Simulation summary

Sr3Al2Ge2 [Immm], (001) surface, ending in Sr over Ge by r2SCAN => outer atoms move out from slab middle (Sr) -0.01 Å
delafossite CuRhO2, Dy incorporated on the Cu sublattice by HSE06 (remark: further charges may be stable; 4f levels left out) => transition level above valence band (+2/+1) 2.00 eV, transition level below conduction band (+2/+1) 0.25 eV, transition level above valence band (+1/0) 2.19 eV, transition level below conduction band (+1/0) 0.06 eV
monoclinic SiSe2 (silicon(IV) selenide) [P2_1/c, #14], Al_{Si} defect, atomic position 4e: 0.16, 0.15, 0.28 by DD-RSH-CAM (remark: further charges may be stable) => transition level above valence band (0/-1) 0.87 eV, transition level below conduction band (0/-1) 2.90 eV
orthorhombic K2TiO3 (potassium metatitanate) [Cmcm, #63], Ga_{Ti} defect by r2SCAN with HSE06 band edges => unpaired electrons (charge +1) 0.00, unpaired electrons (charge 0) 1, unpaired electrons (charge -1) 0.00
tetragonal Pd3As [I-4, #82] by r2SCAN => formation energy -0.37 eV per atom
In2TiO5 [Pnma], (001) surface, ending in O over O and Ti by r2SCAN => filled surface states above valence top 0.43 eV, tensile surface stress averaged over directions 1.4 N/m
orthorhombic Bi2WO6 (bismuth tungsten oxide) [Pca2_1, #29], C_{O} defect, 4a position with (x, y, z) = (0.23, 0.27, 0.85) by r2SCAN with HSE06 band edges => unpaired electrons (charge +4) 0.00, unpaired electrons (charge +3) 1, unpaired electrons (charge +2) 0.00, unpaired electrons (charge 0) 0.00, unpaired electrons (charge -2) 0.00
Ge, Ni migration by the interstitial mechanism, diamond-cubic, charge 0 by r2SCAN => migration barrier (in all three dimensions) 0.33 eV
SrTa2O6 [C2/m], (010) surface, ending in SrTa2O6 over SrTa2O6, from the bulk band edges by HSE06 => ionization energy 7.72 eV
rhombohedral TeSe2 [R-3m, #166], Al_{Te} defect by r2SCAN+rVV10 with HSE06 band edges (remark: further charges may be stable) => transition level above valence band (0/-1) 0.00 eV, transition level below conduction band (0/-1) 0.41 eV
CaIr2Ge2 [I4/mmm], (101) surface, ending in Ge over Ir by r2SCAN => surface energy 1.59 J/m²
orthorhombic BaBi2S4 (001) [Cmcm, #63], outermost layer BaS, subsurface S, from the bulk band edges by r2SCAN+rVV10 => ionization energy 4.56 eV
monoclinic C9H7NO4Zn [C2/c, #15], F_{O} defect, frac. coords [0.06, 0.1, 0.57], Wyckoff symbol 8f by r2SCAN+rVV10 with HSE06 band edges => transition level above valence band (+1/0) 3.03 eV, transition level below conduction band (+1/0) 1.66 eV, transition level above valence band (0/-1) 4.41 eV, transition level below conduction band (0/-1) 0.29 eV
BaCa6O(PO4)4 [R-3m], (01-12) surface, ending in BaO over 2 O, from the bulk band edges by r2SCAN => ionization energy 4.70 eV
tetragonal SrCuSeF [P4/nmm, #129], Mg_{Cu} defect by HSE06 => transition level above valence band (+1/0) 2.46 eV, transition level below conduction band (+1/0) 0.03 eV
H-phase Ti2AlN, dilute F_{N} defect by r2SCAN => heat of solution at saturation 2.20 eV, change of volume 1.6 Å³ per solute atom